Simulation summary

β-Si3N4 (0001) facet functionalized with OH at 6.0/nm² and NH at 6.0/nm², surface N atom (bonded to 2 Si, and to F of the adsorbate; accepting an H bond from O; 1.4 Å below the adsorbate-free surface's top heavy atom) beside reacted F2 (split into HF (with H from the slab, with no bond to the surface) and F (on N)), coverage 0.67 per nm² by r2SCAN on r2SCAN+rVV10 geometries (remark: the surface is metastable, as it has a lower form; other products may be lower; less sure, as electrons probably drifted into a level that the hole pulls down) → final-state Bader charge of N, including the core-hole charge -0.94 e